First-principles data

r2SCAN+rVV10 predicts that Zn substituting for Al (ZnAl) in AgAlSe$_2$O$_8$ [C2/m] (1 out of 4) (remark: doubtful: it includes the strain energy of another functional's geometry) has a substitution energy of 5.2 eV.
DFT (PBEsol) predicts that Sb substituting for Pb (SbPb) in YCuPbS$_3$ [Pnma] (1 out of 8) (remark: doubtful: the cells may differ in a second way, such as a distortion that only some of them made, so their differences needn't come from the stated change) has a substitution energy of 1.8 eV.
PET-MAD-S 1.6 (machine-learned potential) gives Al substituting for In (AlIn) (site 4 of 5) in In$_5$Ga$_2$Te$_5$Se$_2$ [Cm] (1 out of 15) a substitution energy of 0.0 eV.
MACE-MPA-0 (machine-learned potential) gives Mo substituting for Nb (MoNb) in CrNbCN [R3m] (1 out of 7) a substitution energy of 1.0 eV.
DFT (r2SCAN) gives Sn substituting for As (SnAs) (site 1 of 7) in InAl$_7$As$_7$Sb [Cm] (1 out of 21) a substitution energy of 2.6 eV.
hybrid DFT (HSE06) predicts that Au substituting for Ge (AuGe) in GeI$_2$ [P6$_3$mc] (1 out of 8) (remark: doubtful: it includes the strain energy of another functional's geometry) has a substitution energy of 1.3 eV.
hybrid DFT (HSE06) gives B substituting for Si (BSi) in Zn$_2$GeSiP$_4$ [I$\bar{4}$] (1 out of 4) (remark: doubtful: it includes the strain energy of another functional's geometry) a substitution energy of 1.7 eV.
DFT (PBEsol) gives Ti substituting for Ca (next to 12 Al, 3 Ba and 1 Ca) in BaCa3Al8 [P3m1] (1 in 9) a substitution energy of 1.4 eV.
r2SCAN+SOC gives Pb substituting for In (PbIn) (site 4 of 4) in In$_4$Ga$_4$As$_7$Sb [Pm] (1 out of 8) (remark: doubtful: it includes the strain energy of another functional's geometry) a substitution energy of 1.5 eV.
hybrid DFT (HSE06) gives In substituting for W (In$_\text{W}$) in inverse trirutile WV$_2$O$_6$ (1 out of 4) (remark: doubtful: it includes the strain energy of another functional's geometry) a substitution energy of 3.7 eV.
DFT (LDA) gives Ge substituting for Ga (GeGa) in Sc$_{10}$Ga$_3$As$_3$ [P$\bar{6}$2m] (1 out of 6) (remark: doubtful: it includes the strain energy of another functional's geometry) a substitution energy of -0.9 eV.
DFT (PBEsol) gives In substituting for Cd in LiCdBO3 [P-6] (1 in 6) a substitution energy of 0.6 eV.
SevenNet-l3i5 (machine-learned potential) gives Sb substituting for S (SbS) (next to 3 Cd and 1 Mg) in Mg$_2$Cd$_3$HgS$_6$ [Cm] (1 out of 18) a substitution energy of 2.3 eV.
HSE06+D3(BJ) gives Ga substituting for Sc (GaSc) in ScSCl [Pmmn] (1 out of 8) (remark: doubtful: it includes the strain energy of another functional's geometry) a substitution energy of 4.5 eV.
DFT (r2SCAN) gives Ta substituting for Ge (TaGe) (6-fold site) in titanite-type CaGe$_2$O$_5$ [C2/c] (1 out of 8) a substitution energy of -2.6 eV.
DFT (LDA) gives Hf substituting for Sc (HfSc) (next to 10 Cu and 8 Ni) in Sc$_2$Ni$_5$Cu$_5$ [Pmmm] (1 out of 4) (remark: doubtful: it includes the strain energy of another functional's geometry) a substitution energy of 0.3 eV.